Rb2PdC2 (P-3m1) by r²SCAN+rVV10 => magnetic moment 0.00 μB/atom
LiCo<sub>2</sub>P<sub>2</sub> (#139) by PBEsol => magnetic moment 0.00 μB/atom
α-Fe<sub>2</sub>O<sub>3</sub> by derived from harmonic phonons (r²SCAN, with PBE+U's Born charges) => harmonic heat capacity per volume at 298 K by r2SCAN 3.22 MJ/(m³·K)
BaPb<sub>3</sub>Sn<sub>2</sub> (#164) by r2SCAN => width of the hyperbolic range of photon energy 0.00 eV, chroma C* 1, lightness L* 87, redness a* -1, yellowness b* -1, least plasma energy over polarisations 2.72 eV
P<sub>4</sub>O<sub>7</sub> (#1) by HSE06 => formation energy -1.74 eV/atom
Tl<sub>2</sub>SnO<sub>2</sub> (#166) by rev-vdW-DF2 => volume 20.7 Å³/atom
Hg<sub>2</sub>As<sub>3</sub>Br (#15) by r²SCAN+rVV10, averaged at 300 K => mean hole mass 0.71 mₑ
monoclinic Cu<sub>2</sub>SiS<sub>3</sub> by r²SCAN+rVV10 => volume 17.2 Å³/atom
InTa<sub>2</sub>S<sub>4</sub> (#25) by r²SCAN+rVV10, from the Fermi surface => mean plasma frequency 2.18 eV
CaPdBN (#129) by PBEsol => ratio of the highest to the lowest resistivity by direction 3.37, phonon-limited resistivity at 300 K along the best direction 44.38 μΩ cm, resistivity at 300 K of a square wire 8 nm wide 74.4 μΩ cm, Drude lifetime of the electrons at 300 K 15.2 fs, plasma energy in PBEsol 2.36 eV, phonon-limited resistivity at 77 K by Ziman's formula 3.97 μΩ cm
PtCdSn (#129) by r²SCAN, from the optical spectrum => plasma energy of the free electrons 6.83 eV
AgMoO<sub>2</sub>(PO<sub>4</sub>) (#5) by TASK => theoretical band gap 1.82 eV
AgBiO2 (P21/m) by r2SCAN => volume 17.9 Å³/atom
SnCl<sub>3</sub> (#148) by r²SCAN+rVV10 => density 3.50 g/cm³, energy above competing phases 15 meV/atom, cohesive energy 3.03 eV/atom
Tl<sub>2</sub>Sr<sub>2</sub>O<sub>3</sub> (#166) by r2SCAN => density 7.44 g/cm³, energy above competing phases 0 meV/atom, cohesive energy 4.33 eV/atom
La<sub>2</sub>Th (#164) by a calculation of the electrons' pair interaction (RPA screening on LDA's bands, with Morel-Anderson retardation) => Coulomb repulsion μ* for phonons of 25 meV 0.14